With DFT (r2SCAN), we obtain for Ca4Ta3NbN8 (P63/mmc) a formation enthalpy of -1.37 eV per atom.